First-principles data

Within AMSET without the carriers' screening of phonons (r2SCAN's bands fitted to HSE06's, with spin-orbit coupling), Ag2AlBSe4 (I-4) is found to have an electron mobility at n = 10¹⁹ cm⁻³ and 600 K (AMSET) of 99 cm² V⁻¹ s⁻¹. TiSn2O4 (No. 135) (gap: HSE06, wavelength: 589, thickness: 500) was studied in DFT (r2SCAN), where its theoretical Kane parameter Ep for the transition across the lowest direct bandgap equals 0.25 eV.